DFT results

At the DFT-r2SCAN level, GaAsS4 (I-4) (remark: without LO-TO splitting) shows a highest phonon wavenumber at q = 0 (without LO–TO splitting) of 411 1/cm. According to MACE-MPA-0 (machine-learned potential), SrHfGe₂O₆ (F4̄3m) (remark: without LO-TO splitting) has a highest phonon wavenumber at q = 0 (without LO–TO splitting) of 815 1/cm. At the DFT-HSE06 level, Mn₂Al₂Si (P3̄m1) (remark: doubtful; without LO-TO splitting) shows a highest phonon wavenumber at q = 0 (without LO–TO splitting) of 351 1/cm. According to HSE06+D3(BJ), C₁₅H₁₀O₂ (P1̄) (pressure: 1 GPa) (remark: without LO-TO splitting) has a highest phonon wavenumber at q = 0 (without LO–TO splitting) of 3269 1/cm. According to PET-OMat-S (machine-learned potential), Na2CeN2 (P-3m1) (remark: without LO-TO splitting) has a highest phonon wavenumber at q = 0 (without LO–TO splitting) of 448 1/cm. According to DFT-PBEsol, CaCu₂Sn₂ (I4/mmm) (remark: without LO-TO splitting) has a highest phonon wavenumber at q = 0 (without LO–TO splitting) of 194 1/cm. According to SevenNet-0 (machine-learned potential), Hf₂Ti₂Cd₂AlGa (Pmm2) (remark: without LO-TO splitting) has a highest phonon wavenumber at q = 0 (without LO–TO splitting) of 295 1/cm. According to MACE-MPA-0+D3(BJ) (machine-learned potential), C₃H₂₀Cl₂N₂O₅Pt (P1̄) (pressure: 1.5 GPa) (remark: without LO-TO splitting) has a highest phonon wavenumber at q = 0 (without LO–TO splitting) of 3683 1/cm.